{"compound": "slab model of the orthorhombic Pca21 HfO2 (100) surface (free-standing, 4 cation layers)", "system": "bare slab, in-plane cell relaxed, areas taken before relaxation, polar axis [001]", "method": "HSE06 on r2SCAN+rVV10 geometries", "remark": "not checked against measurements; the film left that phase as it relaxed, and what it became depends on the search", "excess energy per surface area (mean of both faces, relative to the crystal) [J/m²]": 0.980, "energy relative to the bulk monoclinic (P21/c) phase [meV per cation]": 458.9, "magnitude of the difference between its faces' vacuum levels [eV]": 0.00}
{"compound": "a free-standing (001) film of 6 cation layers cut from polar orthorhombic (Pca21) ZrO2", "system": "polar axis c, at +3% biaxial strain, with 1 × (OH⁻ added on the positive face and H⁺ added on the negative face) per 28 Å² cell", "method": "HSE06 on r2SCAN+rVV10 geometries", "remark": "not checked against measurements; includes the effect of the field from its faces' net charge", "excess energy per surface area (mean of both faces, relative to the equally strained crystal and free H2O at 0 K) [J/m²]": 1.149, "energy relative to the bulk monoclinic (P21/c) phase without strain and free H2O at 0 K [meV per cation]": 481.8}